[ωB97X-D3(BJ)] transition state of the gas-phase oxidative addition Rh(Me-amd)(CO) + CH3CH2I → Rh(Me-amd)(C2H5)I(CO), singlet path; Me-amd: N,N'-dimethylacetamidinate: length of the C-I bond being cleaved = 2.37 Å, MBO(C–I) for the breaking bond = 0.69, length of the forming Rh–C bond = 2.47 Å, BO_Mayer(Rh–C) of the forming bond = 0.31, length of the forming Rh–I bond = 2.59 Å, BO_Mayer(Rh–I) of the forming bond = 0.66